Computed values

formula; symmetry; functional; result
Ga5AlTi9; Cm, #8; PBEsol; "average distance from Al to its 14 nearest neighbors 2.921 angstrom; average distance from Ga to its 14 nearest neighbors 2.916 angstrom"
Cu4Co2Al3Ti; Amm2, #38; r2SCAN; average distance from Al to its 14 nearest neighbors 2.681 angstrom